a freestanding (110)-oriented tetragonal ZrO2 (P42/nmc) thin film with a thickness of 6 cation layers (indexed on a 3.6 × 3.6 × 5.2 Å cell, bare) was studied in r2SCAN+rVV10 (remark: the same calculation in HSE06 missed its lab check; it may have no barrier to the lower form; only metastable; the k-mesh can miss a band edge), where its ionisation energy (from the bulk band edge, mean of both faces) equals 8.09 eV. Within one-shot HSE06 on r2SCAN+rVV10 orbitals and geometries, a freestanding (100)-oriented tetragonal HfO2 (P42/nmc) thin film with a thickness of 8 cation layers (indexed on a 3.6 × 3.6 × 5.2 Å cell, with 2 H2O taken up on each face per 37 Å² cell) (remark: not checked against measurements; sensitive to the arrangement of H; the k-mesh can miss a band edge) is found to have an ionisation energy (mean of both faces) of 6.16 eV, an electron affinity (mean of both faces) of 0.80 eV and a computed band gap (counting any surface states) of 5.36 eV. a free-standing (-101) film of 8 cation layers cut from monoclinic (P21/c) Hf0.5Zr0.5O2 (Hf and Zr in alternate planes, in-plane lattice relaxed, with areas as cut, bare) was studied in HSE06 on r2SCAN+rVV10 geometries (remark: not checked against measurements; the k-mesh can miss a band edge), where its ionisation energy (mean of both faces) equals 7.61 eV, its electron affinity (mean of both faces) equals 1.86 eV and its computed band gap (counting any surface states) equals 5.75 eV.